{"formula": "WSiC2", "sg": "#186", "case": "in the unit cell of TiSiC2", "xc": "r²SCAN", "mean distance to the nearest neighbour [Å]": 1.926, "mean distance from the W site to its 4 nearest neighbours [Å]": 2.034}
{"formula": "manganese distannide", "sg": "#140", "case": "(110)-plane biaxial strain: +2.4%", "xc": "mBEEF", "magnetic moment [μB per atom]": 1.19}
{"formula": "Fe2Co3PdNi2", "sg": "#65", "xc": "LDA", "lowest optical phonon at the zone centre (negative if imaginary) [cm⁻¹]": 139.5}
{"formula": "Mn2NiGaN", "sg": "#123", "xc": "MACE-MPA-0 (machine-learned potential)", "formation energy [eV per atom]": -0.32}
{"formula": "C6H8B2Se4", "sg": "#2", "xc": "HSE06+D3", "density [g/cm³]": 2.326, "mean distance to the nearest neighbour [Å]": 1.316, "lattice constant a [Å]": 4.396, "lattice constant b [Å]": 6.474, "lattice constant c [Å]": 10.90, "mean distance from the Se site to its first shell of neighbours [Å]": 1.469}
{"formula": "PbCdSe2", "sg": "#26", "xc": "r²SCAN", "calculated band gap [eV]": 1.51}
{"formula": "Ru3Co", "sg": "#25", "xc": "LAK", "density of states within about 0.2 eV of the Fermi level [states/eV per atom]": 0.926, "mean Fermi velocity [10⁵ m/s]": 3.846, "spin polarisation near the Fermi level [%]": 2.78, "largest spin moment on one atom [μB]": 1.858}
{"formula": "Na2IrBr6", "sg": "#225", "xc": "PET-OMat-S (machine-learned potential)", "volume [Å³ per atom]": 29.9}
{"formula": "UBi2O6", "sg": "#164", "case": "(0001) biaxial strain, ε_∥ = +3%, ε_⊥ = 0", "xc": "mTASK", "calculated band gap [eV]": 2.03}
{"formula": "HfSn2SSe5", "sg": "#156", "case": "under uniaxial strain of +1.5% in the [1-100] direction", "xc": "HSE06+D3", "electron effective mass [electron masses]": 0.41}
{"formula": "vanadium digermanide", "sg": "#70", "xc": "OFR2", "density of states within about 0.2 eV of the Fermi level [states/eV per atom]": 0.671}
{"formula": "MgCdS2", "sg": "#38", "xc": "r²SCAN", "elastic Debye temperature [K]": 192.3}
{"formula": "VWMnGe", "sg": "#216", "xc": "MACE-MPA-0 (machine-learned potential)", "remark": "not the ground state", "lowest optical phonon at the zone centre (negative if imaginary) [cm⁻¹]": 134.9}
{"formula": "PdIn2Br4Cl2", "sg": "I4/mmm", "case": "-1.5% uniaxial strain along [001]", "xc": "LDA", "volume [Å³ per atom]": 25.0}
{"formula": "TiMn2Al", "sg": "#123", "xc": "TM", "remark": "doubtful", "magnetic moment [μB per atom]": 0.74}
{"formula": "tristrontium tungstate", "sg": "#12", "case": "(010)-plane biaxial strain: -1%", "xc": "r²SCAN", "volume [Å³ per atom]": 14.8}